formula & system & method & remark & total cross section for ionization by electron impact at 200 eV [Å²] & total cross section for ionization by electron impact at 500 eV [Å²] & total cross section for ionization by electron impact at 1000 eV [Å²] \\
\hline
gaseous GaF3(OMe2) & name: (dimethyl ether)trifluorogallium & binary-encounter-Bethe (BEB) theory on G0W0 levels//ωB97X-D3(BJ) & not checked against measurements & 11.9 & 7.80 & 4.98 \\
gaseous XeF2 & name: xenon difluoride & binary-encounter-Bethe (BEB) theory on G0W0 levels//ωB97X-D3(BJ) & not checked against measurements & 5.87 & 3.69 & 2.30 \\
gaseous MoSF4 & name: tetrafluorosulfidomolybdenum & binary-encounter-Bethe (BEB) theory on G0W0 levels//ωB97X-D3(BJ) & not checked against measurements & 10.5 & 6.73 & 4.23 \\
gaseous CrF5 & name: chromium pentafluoride & binary-encounter-Bethe (BEB) theory on G0W0 levels//ωB97X-D3(BJ) & not checked against measurements & 8.58 & 5.84 & 3.77 \\
gaseous GeHFCl2 & name: dichlorofluorogermane & binary-encounter-Bethe (BEB) theory on G0W0 levels//ωB97X-D3(BJ) & not checked against measurements & 8.31 & 4.90 & 2.98 \\
gaseous MoOF4 & name: tetrafluorooxomolybdenum & binary-encounter-Bethe (BEB) theory on G0W0 levels//ωB97X-D3(BJ) & not checked against measurements & 9.07 & 6.03 & 3.85 \\
gaseous RhF5 & name: rhodium pentafluoride & binary-encounter-Bethe (BEB) theory on G0W0 levels//ωB97X-D3(BJ) & not checked against measurements & 9.74 & 6.53 & 4.18 \\
gaseous InF3 & name: indium trifluoride & binary-encounter-Bethe (BEB) theory on G0W0 levels//ωB97X-D3(BJ) & not checked against measurements & 6.97 & 4.72 & 3.04 \\
gaseous HfF2Cl2 & name: dichlorodifluorohafnium & binary-encounter-Bethe (BEB) theory on G0W0 levels//ωB97X-D3(BJ) & not checked against measurements & 10.0 & 6.11 & 3.77 \\
gaseous SiF3(OCH2CF3) & name: trifluoro(2,2,2-trifluoroethoxy)silane & binary-encounter-Bethe (BEB) theory on G0W0 levels//ωB97X-D3(BJ) & not checked against measurements & 12.7 & 8.37 & 5.32 \\